Computed values

1. MnRu$_{5}$Al$_{4}$ [P4/mmm, no. 123]: MACE-MPA-0 (machine-learned potential) formation energy -0.6 eV per atom
2. ReRu$_{3}$Co$_{2}$ [Amm2, no. 38]: r2SCAN formation energy 0.1 eV per atom
3. NbRu$_{5}$Ge$_{4}$ [P4/mmm, no. 123]: r2SCAN+SOC (remark: doubtful: it includes the strain energy of another functional's geometry) formation energy -0.2 eV per atom
4. Zr$_{6}$NO [R$\bar{3}$, no. 148]: PBEsol formation energy -1.3 eV per atom
5. Fe3In2B2 [Cmmm], spins ferromagnetic: TM (remark: doubtful: it includes the strain energy of another functional's geometry) formation energy -0.1 eV per atom
6. Al4Si3GeO14 [R-3m]: r2SCAN formation energy -2.8 eV per atom
7. PtPdTe$_{3}$Se [P3m1, no. 156]: RPA@r2SCAN (remark: doubtful: it includes the strain energy of another functional's geometry) formation energy -0.3 eV per atom
8. Ag$_{8}$Cu [C2/m, no. 12]: MS-B86bl (remark: doubtful: it includes the strain energy of another functional's geometry) formation energy 0.0 eV per atom
9. AgAuCdSiS$_{4}$ [I$\bar{4}$, no. 82]: r2SCAN formation energy -0.5 eV per atom
10. RhCu$_{11}$ [C2/m, no. 12]: r2SCAN+rVV10 formation energy 0.0 eV per atom
11. ordered Hf$_{0.5}$Zr$_{0.5}$Mg$_{2}$ [Immm, no. 71]: LDA (remark: doubtful: it includes the strain energy of another functional's geometry) formation energy 0.2 eV per atom
12. ordered GeS$_{0.4}$Se$_{0.2}$Te$_{0.4}$ [C2/m, no. 12]: PBEsol formation energy -0.2 eV per atom